Computed values

Li2Mn3Ga2Te8 (space group P-4) / r²SCAN / calculated density 4.79 g/cc / energy relative to competing phases 95 meV per atom / atomization energy per atom 2.99 eV atom⁻¹ / density of states at the Fermi energy 0.39 per eV per atom
Cr₃Sn₅Y₂ (space group P4/mnc, no. 128) / r²SCAN / largest local moment 3.61 μB / saturation magnetization 0.00 T / spin polarization ratio at the Fermi energy (absolute value) 0.00 % / energy by which FM order is favored over the best competing order -95 meV per magnetic atom
Ba₂O₆RuTa (space group Fm3̄m, no. 225) / HSE / calculated band gap 0.44 eV
VZn2 (space group P6/mmm) / r2SCAN+D4 / largest local moment 2.19 μB / saturation magnetization 0.00 T / spin polarization ratio at the Fermi energy (absolute value) 0.00 % / energy by which FM order is favored over the best competing order -191 meV per magnetic atom
B₄MnNb₂SiV₅ (space group P4/mcc, no. 124) / r2SCAN, harmonic / lowest zone-center optical phonon frequency from r2SCAN (imaginary modes shown as negative) 95 1/cm / highest Γ-point phonon frequency without LO-TO splitting (r2SCAN) 675 1/cm / lowest r2SCAN phonon frequency at zone-boundary points q = G/2 (negative if imaginary) 54 1/cm / r2SCAN most negative phonon frequency (0 if no imaginary modes) 0 1/cm / highest r2SCAN phonon frequency 675 1/cm / r²SCAN mean phonon frequency 371 1/cm
Co₈LaMnSi₄ (space group I4/mcm, no. 140), double counting: fixed, bands: pbesol, kelvin: 600 / PBEsol+DMFT at 600 K with a fixed double counting, paramagnetic / DMFT spectral gap in the paramagnetic state 0.0 eV / DMFT quasiparticle mass enhancement m*/mb 1.95 / DMFT-calculated electronic heat capacity coefficient per f.u. 117.2 mJ/(mol K²) / local magnetic moment at long times in dynamical mean-field theory 1.53 μB / equal-time local moment from DMFT 2.42 μB
Cs₅InTe₄ (space group P4̄2m, no. 111) / r2SCAN+rVV10 / magnetic moment per atom 0.00 Bohr magnetons per atom
GeV₈W (space group I4₁/a, no. 88), (1 3 2)-oriented surface / r²SCAN / work function 4.68 eV
MgReN3 (space group Aem2) / r²SCAN / formation energy from the elements -0.36 eV atom⁻¹
MnRh₆Sc₄Si₆ (space group Im3̄m, no. 229) / r²SCAN / formation energy from the elements -1.02 eV atom⁻¹
BeO₄Y₂ (space group Pnma, no. 62) / r²SCAN / K0 118 GPa
SrCrTiO6 (space group P-1) / r²SCAN / V/N 13.5 Å³/atom
CNiTh₂ (space group Cmcm, no. 63), (0 1 0)-oriented surface, spin-paired calculation / r²SCAN / surface energy 1.07 J/m²
N₅ScW₂ (space group P2₁/c, no. 14) / r²SCAN / magnetic moment per atom 0.00 Bohr magnetons per atom
BaCdClSb (space group P4/nmm, no. 129), (1 0 3)-oriented surface / r²SCAN / surface energy 0.39 J/m²
V6IrSi (space group Pm-3) / revTPSS / calculated density 8.39 g/cc / density of states at the Fermi energy 1.09 per eV per atom